Simulation summary

We ran r²SCAN on Ti$_4$W$_2$In$_3$C$_3$ (titanium tungsten indium carbide) in C2/c and found that its states at Fermi level with spin-orbit coupling is 0.39 per eV per atom.